Calculated properties

Crystal & Symmetry & experimental value & Theory & Remark & Result \\
\hline
Bi$_2$FeTe$_5$Zn & #164 & - & r2SCAN+rVV10 & - & density ρ 7.09 g cm⁻³; ΔE vs. competing phases 87 meV atom⁻¹; E$_{coh}$ 2.89 eV atom⁻¹ \\
AgNbO$_3$ & #12 & AgNbO3 (phase not stated): density 6.8 g/cm³ (theoretical (X-ray) density) & r²SCAN & - & density ρ 5.53 g cm⁻³; E$_{coh}$ 5.64 eV atom⁻¹ \\
La3Ag3Al2 & P21/m & - & r²SCAN & - & ΔE vs. competing phases 21 meV atom⁻¹; E$_{coh}$ 3.82 eV atom⁻¹; electronic DOS g(E$_F$) 0.63 per eV per atom \\
AgAlO$_3$Zn & #4 & - & r²SCAN & - & formation energy -1.92 eV atom⁻¹ \\
B3O3N & P63/mmc & - & r²SCAN & - & volume 9.6 A^3/atom \\
Co2IrBi & Pmmn & - & r2SCAN+rVV10 & - & formation energy 0.13 eV atom⁻¹ \\
GePbS$_8$Sn$_6$ & #6 & - & HSE & - & calculated E$_g$ 1.23 eV \\
Bi$_2$ZnZr & #129 & - & r2SCAN+rVV10 & - & volume 24.9 A^3/atom \\
(30$\bar{3}$1)-oriented BaCO$_3$ surface & #189 & - & r²SCAN & perhaps lowered by a distortion & surface energy 0.10 J/m² \\
Cu$_2$O$_6$SeTi & #12 & - & r2SCAN+rVV10 & - & net magnetic moment μ 0.00 μB per atom \\
Ba$_2$Ir$_5$Ni$_3$ & #191 & - & r²SCAN & - & density ρ 11.18 g cm⁻³; ΔE vs. competing phases 267 meV atom⁻¹; E$_{coh}$ 5.32 eV atom⁻¹; electronic DOS g(E$_F$) 0.96 per eV per atom \\
GaHfO$_5$Sc & #9 & - & r²SCAN & - & formation energy -3.20 eV atom⁻¹ \\
La$_3$MoS$_6$ & #14 & - & r2SCAN+rVV10 & - & site magnetic moment (max.) 1.51 μ_B; net magnetization 0.00 T; ferromagnetic stabilization energy relative to the lowest competing magnetic order -135 meV per magnetic atom \\
WMo4Fe & P4/mmm & - & r²SCAN & - & density ρ 11.43 g cm⁻³; ΔE vs. competing phases 95 meV atom⁻¹; E$_{coh}$ 5.77 eV atom⁻¹; electronic DOS g(E$_F$) 0.44 per eV per atom \\
Mg$_2$O$_5$Rh$_2$ & #63 & - & r²SCAN & - & net magnetic moment μ 0.00 μB per atom \\
Ba$_5$O$_{11}$Ru$_2$ & #15 & - & r²SCAN & - & modulus of rigidity (G) 42 GPa; tensile modulus 110 GPa \\
Mg4Si2O7(NH2)(OH) & Cm & - & r2SCAN+rVV10 & - & net magnetic moment μ 0.00 μB per atom \\
Mo2(BO3)F3 & R32 & - & r²SCAN & - & maximum altermagnetic splitting ΔE$_{max}$ 0.07 eV; average altermagnetic (AM) splitting of opposite-spin bands 0.016 eV; E(lowest non-altermagnetic order) − E(lowest altermagnetic order) 10.0 meV per magnetic atom \\
monoclinic Cu$_2$GeS$_3$ & - & density 4.413 g/cm³ (monoclinic, calculated from X-ray cell) & r²SCAN & - & density ρ 4.48 g cm⁻³; ΔE vs. competing phases 9 meV atom⁻¹; E$_{coh}$ 3.83 eV atom⁻¹ \\
Cu$_{15}$K$_{13}$Te$_{14}$ & #143 & - & optB86b-vdW & - & density ρ 4.53 g cm⁻³ \\
Bi$_4$C$_3$Sc & #160 & - & r2SCAN+rVV10 & - & formation energy -0.15 eV atom⁻¹ \\
Cu$_3$Ga$_4$Mn$_9$ & #123 & - & r²SCAN & - & density ρ 7.14 g cm⁻³; ΔE vs. competing phases 41 meV atom⁻¹; E$_{coh}$ 3.40 eV atom⁻¹; electronic DOS g(E$_F$) 0.30 per eV per atom \\
CrTc$_2$W & #225 & - & r²SCAN & - & modulus of rigidity (G) 125 GPa \\
Ca3Ge3V2O12 & Ia-3d & - & HSE & - & calculated minimum direct band gap 3.27 eV \\